Calculated properties

formula	method	work of separation [J/m²]	shortest distance across [Å]	interface dipole [eV]
trigonal CaMg$_2$As$_2$ (0001)/A-Nd$_2$O$_3$ (0001)	r2SCAN+rVV10	1.09	2.01	0.39